DFT results

| formula | space group | theory | calculated smallest direct gap including spin–orbit coupling (SOC) [eV] |
|---|---|---|---|
| F7 K2 Pa1 | C2/c, No. 15 | r²SCAN | 4.31 |